Simulation summary

Q: What does HSE06 hybrid DFT give for La2YTl3Se6 (C2/m) (remark: doubtful: it includes the strain energy of another functional's geometry)?
A: The alloy formation enthalpy from the R3̄m parent compounds LaTlSe₂ and YTlSe₂ is 4.436 meV atom⁻¹.